Zn<sub>3</sub>RuSe<sub>8</sub> (zinc ruthenium selenide) (R-3, No. 148) by r2SCAN -> total magnetic moment per atom 0.00 μB per atom
SrSc3As3 (P4/mmm) by r2SCAN (remark: the magnetic order is undecided) -> total magnetic moment per atom 0.08 μB per atom
cesium perchlorate (I4<sub>1</sub>/amd, No. 141) by r2SCAN -> total magnetic moment per atom 0.00 μB per atom
CaAl2ThO6 (Pmn21) by r2SCAN -> total magnetic moment per atom 0.00 μB per atom
SrTiInSi<sub>2</sub> (strontium titanium indium silicide) (P4<sub>2</sub>/mmc, No. 131) by r2SCAN -> total magnetic moment per atom 0.00 μB per atom
Zr5GaBi (P63/mmc) by r2SCAN -> total magnetic moment per atom 0.00 μB per atom
Li<sub>2</sub>CoP<sub>4</sub>O<sub>12</sub> (P2/c, No. 13) by HSE06 -> total magnetic moment per atom 0.00 μB per atom
AgTiVO<sub>5</sub> (silver titanium vanadium oxide) (I4/mmm, No. 139) by r2SCAN -> total magnetic moment per atom 0.00 μB per atom